First-principles data

Task: estimate the r2SCAN+rVV10 result for the reaction O-Hf(MeCp)2(OMe)* + O3 → O-Hf(MeCp)(OMe)(MeCpO3)* (oxidant's insertion; following O-H* + Hf(MeCp)2Me(OMe) → O-Hf(MeCp)2(OMe)* + CH4; the grafted Hf is bonded to one O of the surface) on α-cristobalite SiO2(101) with 4.9 single Si-OH groups per nm² (cell cross-section 1.63 nm² parallel to the surface) (remark: not checked against measurements).
Answer: ΔE_ads before reaction (negative if bound) -0.65 eV, energy change on going from the separated reactants to the product -1.06 eV and energy of the product at the best site found, relative to the separated reactants -1.47 eV

Q: What does rev-vdW-DF2//r2SCAN+rVV10 give for the reaction SiCl2(g) + H* → SiHCl2* (insertion in a surface bond) at a surface Si atom on H-covered Si(110) (1.25 nm² cell) (remark: not checked against measurements)?
A: The ΔE_ads before reaction (negative if bound) is -0.49 eV and the energy change on going from the separated reactants to the product is -1.61 eV.